First-principles data

* monoclinic CaBN (C2/m): r²SCAN magnetic moment 0.00 μB per atom
* monoclinic ZrNI (Cc): r2SCAN+rVV10 heat of formation -1.61 eV atom⁻¹
* tetragonal cesium beryllium hydride Cs3BeH5 (I4/mcm): HSE calculated min. direct gap 3.67 eV
* tetragonal cadmium zinc selenide CdZn4Se5 (I-4m2): r²SCAN electronic part of the relative permittivity (εel) 6.48, min ω_opt(Γ) 42 1/cm, frequency of the highest phonon mode 241 1/cm